Calculated properties

When Mg on Si's site next to vanadium (V, which isn't a vacancy) on Si's site in 4H-SiC [P63mc] (4H polytype, charge 0, Cs symmetry, local vibrational mode: the 3rd highest of 3, mostly of atoms other than the defect's Mg, in a phonon gap) is calculated with PBEsol at r2SCAN's lattice (remark: its lab check passed, but had no case like this), the vibrational wavenumber in the harmonic approximation using a cell with 96 sites and a single k point is 652 cm⁻¹. When an orthorhombic (Pca2_1) Hf$_{0.5}$Zr$_{0.5}$O$_{2}$(001) ferroelectric capacitor with Ti-terminated TiN(111) electrodes at zero bias (8 cation planes thick, ordered alloy, rock-salt TiN strained to fit the film, abrupt single-domain model, polarization counted from cubic fluorite, with Ti in place of all the outermost cations at its top interface, at the bottom electrode) is calculated with PBEsol on r2SCAN+rVV10 geometries (remark: the same calculation in r2SCAN+rVV10 missed its lab check; sensitive to spin; electrons in the film probably pin an interface's barrier; includes any change in the interface's bonding), the change in electron barrier height on polarisation reversal (pointing away from the electrode minus towards it) is 0.41 eV. We ran HSE06 at r2SCAN's lattice on P on In's site next to Se on P's site in zinc-blende InP [F-43m] (charge +1, C3v symmetry, local vibrational mode: the 3rd highest of 5, mostly of atoms other than the defect's P, 2-fold degenerate, in a phonon gap) (remark: its lab check passed, but had no case like this) and found that its vibrational wavenumber in the harmonic approximation using a cell with 64 sites and a single k point is 285 cm⁻¹. We ran r2SCAN+rVV10//rev-vdW-DF2 on the cyclo-CCCHCHCHCH adsorption structure on Rh(100) (remark: the same calculation in rev-vdW-DF2 missed its lab check) and found that its E$_{f}$ (vs. CH$_{4}$(g), H$_{2}$(g)) is 5.99 eV. When GaAlAs2 (P-4m2) with Te on 6.25% of the As sites (1.4×10²¹ cm⁻³) (ordered alloy, periodic array of neutral dopants, at the undoped r2SCAN lattice, no spin-orbit coupling) is calculated with LAK on r2SCAN geometries (remark: the same calculation in HSE06 missed its lab check), the Burstein–Moss shift of the undoped host at the same electron concentration in the rigid-band approximation is 0.372 eV, the electron optical mass (pristine host, rigid-band model, same carrier concentration) is 0.386 m₀ and the bare plasma frequency ω$_{p}$ of the pristine host under rigid-band n-type doping to the same carrier density is 2.21 eV. We ran LAK ΔSCF on r2SCAN geometries on a Ti atom (bonded to 1 H at 1.75 Å and 6 N at 2.12 to 2.27 Å; bonded to the added H; 4.3 Å into the electrode from the electrode's outer plane) at interstitial H (3.3 Å into the electrode from the electrode's outer plane) in a stack of TiN(001)/m-ZrO$_{2}$(010)/TiN(001) (+5.5 O/nm²) (remark: atoms' shifts narrowly missed their lab check; one small model of the interface; a lower structure may be missing) and found that its Ti 2p3/2 XPS peak position in binding energy (E$_{F}$ = 0, calibrated to one measured peak) is 454.90 eV and its Ti 2p BE shift vs. the mean BE inside the defect-free electrode is -0.01 eV. When the band of the bend of OH bonded to two Hf (the 2nd highest in wavenumber of 3 such; one mode per cell) at the reacting site after the step O-H* + Si2Cl6 → O-Si(SiCl3)Cl2* + HCl (SiCl3 = trichlorosilyl) on hydroxyl-terminated monoclinic HfO$_{2}$($\bar{1}$11) with 2.3 terminal and 2.3 bridged OH per nm² (cell area 1.3 nm²) is calculated with DFT (PBEsol) (remark: not checked against measurements; the product may have lower forms), the out-of-plane IR intensity per cell is 0.3 km/mol. When wurtzite-type GaN with strontium substituted on 25% and hafnium on 25% of the cation sites (stress-free, single Ga$_{24}$Sr$_{12}$Hf$_{12}$N$_{48}$ special quasirandom structure, collective polarization reversal through the hexagonal-BN-like intermediate) is calculated with r2SCAN+rVV10 (remark: not checked against measurements), the switching barrier E$_{b}$ is 193.2 meV per formula unit, the energy of the switched state referenced to the as-built state, dopants staying on the same sites is -5.8 meV per formula unit and the ½ΔP on switching, c-axis component is 99.7 μC/cm². We ran r2SCAN ΔSCF on a zinc divacancy ($\mathrm{V_{Zn}}$–$\mathrm{V_{Zn}}$) in cubic ZnS (charge -2, atom: S with 1 S at 2.13 Å and 2 Zn at 2.38 Å, 1.7 Å from the defect) (remark: such values missed their lab check, which had only other elements) and found that its S 2p binding energy shift with respect to the pristine bulk is -0.03 eV, its initial-state S 2p binding-energy shift with respect to the pristine crystal is -0.02 eV and its core-hole screening component of the sulfur 2p XPS chemical shift vs. the defect-free crystal is -0.01 eV. When a surface Cu atom (bonded to 9 Cu, and to N of the adsorbate; 0.2 Å above the adsorbate-free surface's top heavy atom) beside intact adsorbed Ge(NMe2)4 on clean (111) surface of copper (at a coverage of 1.14/nm²) is calculated with r2SCAN+rVV10, the minimum Cu–Cu bond length is 2.53 Å, the largest bonded Cu–Cu distance is 2.66 Å and the distance from surface Cu to the bonded N atom of the adsorbate is 2.29 Å. When the etch step (*N)2(*NH)Si(CH3) + HCl(g) → (*N)2(*NH)SiCl + CH4(g) (HCl replacing CH3) on (0001) surface of β-Si$_{3}$N$_{4}$ terminated by NH$_{2}$ (6.0 nm⁻²) and NH (6.0 nm⁻²) (1.50 nm² surface cell) is calculated with HSE06-D3(BJ)//r2SCAN+rVV10 with a CCSD(T) cluster correction (remark: not checked against measurements), the overall reaction energy (isolated reactants to isolated products) is -1.25 eV, the reaction energy ΔE$_{r}$ (free reactants to adsorbed products, desorption excluded) is -1.40 eV and the energy required to desorb the volatile reaction product is 0.14 eV. We ran ωB97X-D3(BJ) on gaseous Mg(EtCp)F⁻ (doublet, anion of: (ethylcyclopentadienyl)fluoromagnesium) and found that its ZPE is 3.852 eV. When the reaction TaCp2* + H* → Ta(Cp)* + CpH* on Si-terminated TaSi2(10-12) is calculated with harmonic transition-state theory on optB88-vdW//rev-vdW-DF2 (remark: the same calculation in rev-vdW-DF2 missed its lab check on barriers; the saddle is only one stage's, and another may be higher; the barrier may be far too high, as the path may not begin at the reactant's lowest pose; DFT didn't follow the whole path), the log₁₀(k$_{1}$/s⁻¹), forward step, per site with θ = 1 for each adsorbed reactant, T = 200 °C is 2.7, the log₁₀(k$_{1}$/s⁻¹), forward step, per site with θ = 1 for each adsorbed reactant, T = 300 °C is 4.5, the log₁₀(k$_{1}$/s⁻¹), forward step, per site with θ = 1 for each adsorbed reactant, T = 400 °C is 5.8 and the log10(k$_{rev}$/s⁻¹) at 300 °C, per site at unit coverages is -4.0. When a Ta atom (bonded to 1 O at 2.03 Å and 4 N at 2.15 to 2.27 Å; 2.3 Å from the defect's centre; in the electrode's outer plane) at an N vacancy (in the electrode's outer plane) in a stack of amorphous Al2O3 between TaN(001) electrodes with 4.8 more O per nm² is calculated with r2SCAN meta-GGA (remark: one small model of the interface; the stack has a lower, rebuilt form), the net atomic charge of Ta from Bader analysis of the ground state is 1.80 e. When the recoil ejection of InF from the surface of initially clean a-InGaZnO$_{4}$ carrying 3.4 HF per square nanometre (whole InF group kicked along the outward surface normal, 4 In–O bonds to the surface, group's In atom 1.92 Å below the topmost atom, 1.16 nm² cell, 0 K) is calculated with r2SCAN molecular dynamics (remark: not checked against measurements; a learned potential made the glass), the estimated kinetic energy of outward center-of-mass motion of escaped InF(OH) for a recoil of 13.99 eV is 0.96 eV and the estimated kinetic energy of outward center-of-mass motion of escaped InF(OH) for a recoil of 14.49 eV is 2.03 eV. When the band of the bend of OH bonded to two Zr (the 2nd highest in wavenumber of 4 such; 4 modes per cell) on hydroxylated monoclinic ZrO2(001), with 7.5 bridging OH per nm² (1.1 nm² cell) is calculated with HSE06-D3(BJ) (remark: not checked against measurements), the out-of-plane IR intensity per cell is 76 km/mol.